Computed values

Crystal & System & Method & Remark & Result \\
\hline
reaction Ru(tmm)(CO)3* + O* → Ru(tmm)(CO)2* + CO2* on Ru(10-11) & tmm: trimethylenemethane & harmonic transition-state theory on RPBE//rev-vdW-DF2 & only an estimate, as no saddle converged & log10 k$_{fwd}$ (s⁻¹ per site, unit coverages) at 200 °C -6.5; log10 k$_{fwd}$ (s⁻¹ per site, unit coverages) at 300 °C -3.0; log10 k$_{fwd}$ (s⁻¹ per site, unit coverages) at 400 °C -0.6; log10 k$_b$ (s⁻¹ per site, unit coverages) at 300 °C 2.9 \\
Al(iPr-amd)I2* → AlI$_2$* + iPr-amd* on Al/Co-terminated CoAl(110) & iPr-amd: N,N'-diisopropylacetamidinate & harmonic transition-state theory on optB88-vdW//rev-vdW-DF2 & the same calculation in rev-vdW-DF2 missed its lab check on barriers; an adsorbate has partly split; only an estimate, as no saddle converged; further bonds break past the saddle & 200 °C forward rate constant, log10(k/s⁻¹) -26.0; 300 °C forward rate constant, log10(k/s⁻¹) -19.5; 400 °C forward rate constant, log10(k/s⁻¹) -15.0 \\
the reaction Ir(acac)(CO)2* → Ir(CH3C(O)CC(CH3)O)(CO)2* + H* on Ir(111) precovered with 5.0 O per nm² & 1.61 nm² cell, acac: acetylacetonate & harmonic transition-state theory on rev-vdW-DF2 & this method missed its lab check on clean surfaces' barriers & 200 °C forward rate constant, log10(k/s⁻¹) 0.0; 300 °C forward rate constant, log10(k/s⁻¹) 2.2; 400 °C forward rate constant, log10(k/s⁻¹) 3.7; log10 k$_b$ (s⁻¹ per site, unit coverages) at 300 °C 0.1; log10 of the reactive sticking coefficient at 300 °C, neglecting site blocking by the layer 0.0 \\
elementary step HCOOH* + F* ⟶ HCOO* + HF* on F-precovered Mo(110) at 10.7 F per nm² & 1.12 nm² cell & harmonic transition-state theory on rev-vdW-DF2 & this method missed its lab check on clean surfaces' barriers; the layer rearranges into a higher form than its reference, and a lower one may exist; the layer has a lower arrangement that the search missed & log10 k$_{fwd}$ (s⁻¹ per site, unit coverages) at 200 °C 8.1; log10 k$_{fwd}$ (s⁻¹ per site, unit coverages) at 300 °C 8.8; log10 k$_{fwd}$ (s⁻¹ per site, unit coverages) at 400 °C 9.4 \\
dissociation of adsorbed IrH(CO)$_3$ into adsorbed Ir(CO)$_3$ and H on the Al/Ir-terminated IrAl(110) surface & - & harmonic transition-state theory on RPBE//rev-vdW-DF2 & - & 200 °C forward rate constant, log10(k/s⁻¹) 12.9; 300 °C forward rate constant, log10(k/s⁻¹) 12.9; 400 °C forward rate constant, log10(k/s⁻¹) 13.0; log10 k$_b$ (s⁻¹ per site, unit coverages) at 300 °C 8.3 \\
C$_2$H$_6$* → 2 CH$_3$* on Al-terminated Al$_3$Ta(110) & - & harmonic transition-state theory on RPBE//rev-vdW-DF2 & - & 200 °C forward rate constant, log10(k/s⁻¹) -17.2; 300 °C forward rate constant, log10(k/s⁻¹) -12.2; 400 °C forward rate constant, log10(k/s⁻¹) -8.6; log10 k$_b$ (s⁻¹ per site, unit coverages) at 300 °C -11.2; log10 of the reactive uptake coefficient per gas-surface collision at T = 300 °C -26.9 \\
surface reaction Al(CH$_3$)$_3$I* → Al(CH$_3$)$_3$* + I* on the Al-terminated γ-TiAl(110) surface & - & harmonic transition-state theory on optB88-vdW//rev-vdW-DF2 & the same calculation in rev-vdW-DF2 missed its lab check on barriers; only an estimate, as no saddle converged & 200 °C forward rate constant, log10(k/s⁻¹) 11.2; 300 °C forward rate constant, log10(k/s⁻¹) 11.7; 400 °C forward rate constant, log10(k/s⁻¹) 12.0; log10 k$_b$ (s⁻¹ per site, unit coverages) at 300 °C 10.2 \\
reaction cyclo[CH2CH2CH2CH2CH2CH]* → cyclo[CH2CH2CH2CH2CHCH]* + H* on Mo/N-terminated β-Mo2N(001) & - & harmonic transition-state theory on rev-vdW-DF2 & this method missed its lab check on barriers & 200 °C forward rate constant, log10(k/s⁻¹) 9.4; 300 °C forward rate constant, log10(k/s⁻¹) 10.2; 400 °C forward rate constant, log10(k/s⁻¹) 10.7; log10 k$_b$ (s⁻¹ per site, unit coverages) at 300 °C 6.8 \\
the reaction acac* + HCOOH* → Hacac* + HCOO* on Rh(111) & Hacac: acetylacetone (enol), acac: acetylacetonate & harmonic transition-state theory on r2SCAN+rVV10//rev-vdW-DF2 & the same calculation in rev-vdW-DF2 missed its lab check on barriers; the slab's lower magnetic state isn't used & log10 k$_{fwd}$ (s⁻¹ per site, unit coverages) at 200 °C 12.7; log10 k$_{fwd}$ (s⁻¹ per site, unit coverages) at 300 °C 12.6; log10 k$_{fwd}$ (s⁻¹ per site, unit coverages) at 400 °C 12.5; log10 k$_b$ (s⁻¹ per site, unit coverages) at 300 °C 8.5 \\
*SiCl$_3$N(CH$_3$)$_2$ → *N(CH$_3$)$_2$ + *SiCl$_3$ on the Si-terminated (111) facet of CoSi$_2$ & - & harmonic transition-state theory on optB88-vdW//rev-vdW-DF2 & the same calculation in rev-vdW-DF2 missed its lab check on barriers; only an estimate, as no saddle converged & 200 °C forward rate constant, log10(k/s⁻¹) -1.7; 300 °C forward rate constant, log10(k/s⁻¹) 0.6; 400 °C forward rate constant, log10(k/s⁻¹) 2.2; log10 k$_b$ (s⁻¹ per site, unit coverages) at 300 °C -4.0; log10 of the reactive uptake coefficient per gas-surface collision at T = 300 °C -10.7 \\
the reaction SiHI3* → SiI3* + H* on Ni-terminated δ-Ni2Si(100) (axes b < a < c) & - & harmonic transition-state theory on rev-vdW-DF2 & this method missed its lab check on barriers; it probably has a faster way to split & 200 °C forward rate constant, log10(k/s⁻¹) 13.0; 300 °C forward rate constant, log10(k/s⁻¹) 13.0; 400 °C forward rate constant, log10(k/s⁻¹) 13.0; log10 k$_b$ (s⁻¹ per site, unit coverages) at 300 °C 7.3; log10 of the reactive uptake coefficient per gas-surface collision at T = 300 °C 0.0 \\
reaction CHNH* → CH* + NH* on Si/Ti-terminated C54-TiSi2(131) (axes a < b < c) & - & harmonic transition-state theory on optB88-vdW//rev-vdW-DF2 & the same calculation in rev-vdW-DF2 missed its lab check on barriers & 200 °C forward rate constant, log10(k/s⁻¹) 2.5; 300 °C forward rate constant, log10(k/s⁻¹) 4.5; 400 °C forward rate constant, log10(k/s⁻¹) 5.9; log10 k$_b$ (s⁻¹ per site, unit coverages) at 300 °C -6.3 \\
c-[CCHCH(O)CHCH]* → CHCH(O)CHCHC* on W(110) & - & harmonic transition-state theory on RPBE//rev-vdW-DF2 & - & 200 °C forward rate constant, log10(k/s⁻¹) 8.4; 300 °C forward rate constant, log10(k/s⁻¹) 9.2; 400 °C forward rate constant, log10(k/s⁻¹) 9.8; 300 °C reverse rate constant, log10(k/s⁻¹) 4.4 \\
PtCl2(CO)2(a) + SiH3(a) → PtCl(CO)2(a) + SiH3Cl(a) step at the silicon-terminated (011) plane of PtSi (indexed with b < a < c) & - & harmonic transition-state theory on RPBE//rev-vdW-DF2 & a pose with a barely broken bond is lower; the barrier may be far too high, as the path may not begin at the reactant's lowest pose; further bonds break past the saddle & log10 k$_{fwd}$ (s⁻¹ per site, unit coverages) at 200 °C 12.5; log10 k$_{fwd}$ (s⁻¹ per site, unit coverages) at 300 °C 12.3; log10 k$_{fwd}$ (s⁻¹ per site, unit coverages) at 400 °C 12.2 \\
(CH$_3$)$_3$CNH* → (CH$_3$)$_3$CN* + H* on the Si-terminated (10$\bar{1}$1) surface of hexagonal MoSi$_2$ & - & harmonic transition-state theory on rev-vdW-DF2 & this method missed its lab check on barriers & 200 °C forward rate constant, log10(k/s⁻¹) 4.2; 300 °C forward rate constant, log10(k/s⁻¹) 5.8; 400 °C forward rate constant, log10(k/s⁻¹) 7.0; log10 k$_b$ (s⁻¹ per site, unit coverages) at 300 °C 4.6 \\
C$_2$H$_5$* → CH$_3$* + CH$_2$* on Ni/Si-terminated NiSi(111) & - & harmonic transition-state theory on r2SCAN+rVV10//rev-vdW-DF2 & the same calculation in rev-vdW-DF2 missed its lab check on barriers & 200 °C forward rate constant, log10(k/s⁻¹) -11.8; 300 °C forward rate constant, log10(k/s⁻¹) -7.5; 400 °C forward rate constant, log10(k/s⁻¹) -4.5; log10 k$_b$ (s⁻¹ per site, unit coverages) at 300 °C -12.4 \\
CHCHC* → CHC* + CH* on N/Ti-terminated TiN(100) & - & harmonic transition-state theory on optB88-vdW//rev-vdW-DF2 & the same calculation in rev-vdW-DF2 missed its lab check on barriers & 200 °C forward rate constant, log10(k/s⁻¹) -5.9; 300 °C forward rate constant, log10(k/s⁻¹) -2.6; 400 °C forward rate constant, log10(k/s⁻¹) -0.3; log10 k$_b$ (s⁻¹ per site, unit coverages) at 300 °C 5.6 \\